Computed values

Crystal & Symmetry & Theory & W–neighbour distance averaged over the 6 closest atoms [angstrom] & Mo–neighbour distance averaged over the 6 closest atoms [angstrom] \\
\hline
Mg2MoSe8W & C2, no. 5 & r2SCAN+rVV10 & 2.540 & 2.549 \\